DFT results

the orthorhombic CaPtO3(010)/tetragonal MgF2(100) interface was studied in r2SCAN+rVV10 with HSE06 band edges, where its VBO (film relative to the substrate) equals 5.70 eV and its CBO (film relative to the substrate) equals -0.826 eV. a Ca0.5Pb0.5Zr0.5Sn0.5O3/SrHfO3 heterostructure (substrate: SrHfO3(001)) was studied in a dielectric-dependent hybrid+SOC, where its VBO (first layer relative to the second layer) equals 1.25 eV, its calculated bandgap of the first layer equals 4.44 eV and its calculated bandgap of the second layer equals 6.44 eV. monolayer MoSSe (S side down) on HfN(100) was studied in r2SCAN+rVV10, where its ideal work of separation (unrelaxed) equals 1.61 J/m², its equilibrium interlayer distance deq equals 2.76 Å, its work function Φ of the contact equals 2.25 eV and its shift of the vacuum level caused by the 2D overlayer equals 1.86 eV. Pmc21 ScAlN2(010) [wurtzite (10-10)] on Fm-3m CaO(100) was studied in r2SCAN+rVV10, where its work of interfacial separation equals 1.40 J/m², its shortest interfacial contact distance equals 2.16 Å and its interfacial dipole shift equals 0.831 eV.